Computed values

| compound | space group | case | method | remark | result |
|---|---|---|---|---|---|
| barium vanadium oxide (Ba2V3O9) | P21, monoclinic | Mo_{V} (site 2 of 3), 1 in 6 | DFT-HSE06 | doubtful: the run may have ended in a false, metastable or unconverged electronic or spin state | calculated widest gap in the density of states around E_F 1.480 eV; calculated HOMO-LUMO gap 0.000 eV; maximum spin magnetic moment on a single atom 1.264 μ_B |
| TaIr5Al4 intermetallic | P4/mmm, tetragonal | - | SCAN+rVV10 | - | density of states N(E) averaged over approximately E_F ± 0.4 eV 0.184 states/eV per atom |
| Be2Si2As3P | C2, monoclinic | - | DFT (LDA) | - | m_e* 0.35 mₑ |
| In2Ga2AsSb3 | Amm2, orthorhombic | Va_{Ga}^{×} (next to 2 As and 2 Sb), 32-atom cell | DFT-r2SCAN | - | mean outward relaxation of the nearest neighbours around the defect -0.150 angstrom; maximum host-atom displacement Δr_max 0.296 angstrom |
| TlSe-type InGaSe2(100) slab | - | 4.0 Å film | PET-OMAD-S (machine-learned potential) | - | surface energy σ 0.3 J/m² |
| Co3Pt5 intermetallic | Cmmm, orthorhombic | Va_{Pt}^{×} (site 3 of 3), 32-atom cell, Co-rich | DFT-r2SCAN | doubtful | defect formation energy 1.8 eV |
| NaMn3O6 | C2/m | (010) surface, 12.6 Å film | DFT-r2SCAN | - | WF 4.2 eV |
| YbFe4Ge2 | P42/mnm | (001) surface, 9.4 Å film | DFT-PBEsol | - | magnetic moment 1.1 Bohr magnetons per atom |